Simulation summary

| crystal | space group | case | theory | result |
|---|---|---|---|---|
| half-Heusler BiErNi | F-43m | - | PBEsol+DMFT | max. long-lived d moment (PM state) 0.000 μ_B; maximum instantaneous local moment of a d shell 0.941 μ_B |
| Sb2SrV | R-3m | lattice parameters set to SrZrSb2 values | PBEsol+DMFT | max. long-lived d moment (PM state) 2.037 μ_B; maximum instantaneous local moment of a d shell 2.553 μ_B |
| GeInMn2 | P4/mmm | - | PBEsol+DMFT | max. long-lived d moment (PM state) 2.062 μ_B; maximum instantaneous local moment of a d shell 2.692 μ_B |
| Ir4Mn | C2/m | at 8 GPa | PBEsol+DMFT | max. long-lived d moment (PM state) 1.981 μ_B; maximum instantaneous local moment of a d shell 2.731 μ_B; ratio of the quasiparticle effective mass to the band mass 2.488 |
| Au9Cu2Mn | P4/mmm | at 5 GPa | PBEsol+DMFT | max. long-lived d moment (PM state) 3.972 μ_B; maximum instantaneous local moment of a d shell 4.046 μ_B |
| O4PdPtRb2 | Amm2 | (100) biaxial strain, ε = +1.2% | PBEsol+DMFT | max. long-lived d moment (PM state) 0.061 μ_B; maximum instantaneous local moment of a d shell 0.905 μ_B; ratio of the quasiparticle effective mass to the band mass 1.008 |
| PPtRu | F-43m | - | PBEsol+DMFT | max. long-lived d moment (PM state) 0.049 μ_B; maximum instantaneous local moment of a d shell 1.458 μ_B; ratio of the quasiparticle effective mass to the band mass 1.107 |
| CrNaSe2 | P-3m1 | at 3 GPa | PBEsol+DMFT | max. long-lived d moment (PM state) 3.162 μ_B; maximum instantaneous local moment of a d shell 3.366 μ_B |
| Cr4CoNiB4 | Pmmm | -1% biaxial strain in the (100) plane | PBEsol+DMFT | max. long-lived d moment (PM state) 0.225 μ_B; maximum instantaneous local moment of a d shell 1.929 μ_B; ratio of the quasiparticle effective mass to the band mass 1.297 |
| PbCuPt2O6 | Cmmm | on the lattice of PbPdPt2O6 | PBEsol+DMFT | max. long-lived d moment (PM state) 0.848 μ_B; maximum instantaneous local moment of a d shell 0.958 μ_B |
| BaNiO6SbSr | F-43m | - | PBEsol+DMFT | max. long-lived d moment (PM state) 0.673 μ_B; maximum instantaneous local moment of a d shell 1.389 μ_B; ratio of the quasiparticle effective mass to the band mass 2.443 |
| CrNi3 | Pmmn | - | PBEsol+DMFT | max. long-lived d moment (PM state) 1.196 μ_B; maximum instantaneous local moment of a d shell 2.402 μ_B; ratio of the quasiparticle effective mass to the band mass 1.951 |